gas-phase dissociation GeMe3Cl → GeMe3 + Cl by ωB97M-V//ωB97X-D3(BJ) (remark: not checked against measurements) => bond dissociation energy D_0 4.50 eV
gas-phase dissociation Ir(acac)(C2H4) → Ir(acac) + C2H4, acac: acetylacetonato by B2GP-PLYP-D3(BJ)//ωB97X-D3(BJ) (remark: not checked against measurements) => bond dissociation energy D_0 2.58 eV
gas-phase dissociation WO2(OMe)2 → WO(OMe)2 + O by PBE0-D3(BJ)//ωB97X-D3(BJ) (remark: not checked against measurements) => bond dissociation energy D_0 6.92 eV
gas-phase dissociation FeCp(SiH3)(CO)2 → FeCp(CO)2 + SiH3 by PBE0-D3(BJ)//ωB97X-D3(BJ) (remark: not checked against measurements; the double hybrid and the other functionals disagree) => bond dissociation energy D_0 2.40 eV
H atom loss from gaseous N2H to form N2, parent molecule: diazenyl radical by ωB97M-V//ωB97X-D3(BJ) (remark: not checked against measurements; the neutral has a lower form) => bond dissociation energy D_0 -0.29 eV
N–S bond in gas-phase NS by CCSD(T)//ωB97X-D3(BJ) (remark: not checked against measurements) => bond dissociation energy D_0 4.71 eV
O atom loss from gaseous TeOF2 to form TeF2 by B2GP-PLYP-D3(BJ)//ωB97X-D3(BJ) (remark: not checked against measurements) => bond dissociation energy D_0 4.34 eV
gas-phase dissociation BH2(NMe3) → BH(NMe3) + H by CCSD(T)//ωB97X-D3(BJ) (remark: not checked against measurements; a ground state's spin is unsure) => bond dissociation energy D_0 4.06 eV
gas-phase dissociation TaF4(OtBu) → TaF4 + OtBu by ωB97M-V//ωB97X-D3(BJ) (remark: not checked against measurements) => bond dissociation energy D_0 4.78 eV
I atom loss from gaseous TiOI2 to form TiOI by CCSD(T)//ωB97X-D3(BJ) (remark: not checked against measurements; some of this molecule's thresholds have a large triples correction) => bond dissociation energy D_0 3.17 eV
the gas-phase dissociation Fe(CO)4(NCMe) → Fe(CO)4 + MeCN, NCMe: acetonitrile by r²SCAN-D4//ωB97X-D3(BJ) (remark: not checked against measurements; the double hybrid and the other functionals disagree; a ground state's spin is unsure) => bond dissociation energy D_0 1.16 eV
F atom loss from gaseous MoF2(NH2) to form MoF(NH2) by ωB97M-V//ωB97X-D3(BJ) (remark: not checked against measurements) => bond dissociation energy D_0 5.53 eV
F atom loss from gaseous SiF(NH2)2 to form Si(NH2)2 by ωB97M-V//ωB97X-D3(BJ) (remark: not checked against measurements) => bond dissociation energy D_0 4.39 eV
gas-phase dissociation IrCp(CO) → IrCp + CO by PBE0-D3(BJ)//ωB97X-D3(BJ) (remark: not checked against measurements; a ground state's spin is unsure) => bond dissociation energy D_0 3.12 eV
gas-phase dissociation Rh(EtCp)2 → Rh(EtCp) + EtCp by r²SCAN-D4//ωB97X-D3(BJ) (remark: not checked against measurements) => bond dissociation energy D_0 3.87 eV
gas-phase dissociation Ge(OH)(dmap) → Ge(OH) + dmap, dmap: 1-dimethylamino-2-propoxo by PBE0-D3(BJ)//ωB97X-D3(BJ) (remark: not checked against measurements) => bond dissociation energy D_0 4.23 eV
F atom loss from gaseous SiFClBr to form SiClBr by CCSD(T)//ωB97X-D3(BJ) (remark: not checked against measurements) => bond dissociation energy D_0 4.63 eV
vapor-phase CuCl(OH2) splitting into neutral CuCl and H2O fragments by ωB97M-V//ωB97X-D3(BJ) (remark: not checked against measurements) => bond dissociation energy D_0 1.15 eV
Ti–F bond in gas-phase TiF by PBE0-D3(BJ)//ωB97X-D3(BJ) (remark: not checked against measurements; a ground state's spin is unsure) => bond dissociation energy D_0 6.05 eV
Cl atom loss from gaseous MoCl5 to form MoCl4 by B2GP-PLYP-D3(BJ)//ωB97X-D3(BJ) (remark: not checked against measurements) => bond dissociation energy D_0 2.01 eV
gas-phase dissociation WCp(NO) → WCp + NO by r²SCAN-D4//ωB97X-D3(BJ) (remark: not checked against measurements; a ground state's spin is unsure; a structure keeps a stray imaginary mode) => bond dissociation energy D_0 4.29 eV
gas-phase dissociation MoCl2(PMe3) → MoCl2 + PMe3 by r²SCAN-D4//ωB97X-D3(BJ) (remark: not checked against measurements) => bond dissociation energy D_0 1.80 eV
the gas-phase dissociation AlMe(iPr) → Al(iPr) + CH3 by CCSD(T)//ωB97X-D3(BJ) (remark: not checked against measurements) => bond dissociation energy D_0 1.85 eV
Cl atom loss from gaseous GaHCl to form GaH by ωB97M-V//ωB97X-D3(BJ) (remark: not checked against measurements) => bond dissociation energy D_0 2.87 eV